{"compound": "CdHgS2(010) slab", "space_group": "Pmc21, #26", "system": "thickness t = 14.3 Å", "method": "r2SCAN+rVV10", "E_vac − E_CBM [eV]": 5.00}
{"compound": "CuGeAsSe(11-20) slab", "space_group": "R3m, #160", "system": "thickness t = 7.9 Å", "method": "PBEsol", "E_vac − E_CBM [eV]": 4.80}
{"compound": "α-HGaO2(010) slab", "system": "thickness t = 7.4 Å", "method": "HSE06", "E_vac − E_CBM [eV]": 3.35}
{"compound": "Pb7S2Se2Te3(110) slab", "space_group": "P-1, #2", "system": "thickness t = 8.5 Å", "method": "PBEsol", "E_vac − E_CBM [eV]": 3.93}
{"compound": "RbZnI3(001) slab", "space_group": "C2/m, #12", "system": "thickness t = 5.8 Å", "method": "r²SCAN", "E_vac − E_CBM [eV]": 2.11}
{"compound": "AsP", "space_group": "P3m1, #156", "system": "free-standing 2D crystal, 1-layer-thick film", "method": "LDA", "remark": "doubtful", "E_vac − E_CBM [eV]": 4.46}
{"compound": "BeCN2", "system": "(100) surface slab, ca. 9 Å thick, in the ordered crystal's own setting", "method": "PBEsol", "E_vac − E_CBM [eV]": 2.27}
{"compound": "MgCuAs(11-20) slab", "space_group": "P3m1, #156", "system": "thickness t = 4.1 Å", "method": "HSE12s", "E_vac − E_CBM [eV]": 3.82}